Calculated properties

Crystal, Space group, Functional, Result
RuIrGe2, Pmc21, DFT (r2SCAN), elastic tensor component C44 93.1 GPa; elastic tensor component C55 121 GPa; elastic tensor component C66 104 GPa
LuInBr6, C2, r2SCAN+rVV10, CBM effective mass 0.90 mₑ